Computed values

formula & symmetry & system & functional & computed lowest direct band-gap energy E$_{dir}$ [eV] \\
\hline
CsLiCdTe$_{2}$ & I$\bar{4}$m2, no. 119 & (100) surface, 11.5 Å film & hybrid DFT (HSE06) & 2.191 \\
Pb$_{5}$SSe$_{3}$Te & I4mm, no. 107 & (100) surface, 4.3 Å film & hybrid DFT (HSE06) & 2.212 \\
BaSrW$_{2}$O$_{8}$ & I$\bar{4}$m2, no. 119 & - & hybrid DFT (HSE06) & 6.220 \\
Cd$_{2}$Zn$_{3}$S$_{2}$Se$_{3}$ & R3m, no. 160 & - & hybrid DFT (HSE06) & 1.744 \\
Cs$_{2}$AgVS$_{4}$ & Fddd, no. 70 & (010) surface, 17.4 Å film & hybrid DFT (HSE06) & 2.011 \\
Ca$_{2}$Hf$_{3}$O$_{8}$ & C2/m, no. 12 & - & OFR2 & 4.472 \\
β-diboron trioxide & Cmc2$_{1}$, no. 36 & (010) surface, 6.9 Å film & HISS & 9.538 \\
LiCaBi & Pnma, no. 62 & (100) surface, 15.4 Å film & DFT (r2SCAN) & 0.775 \\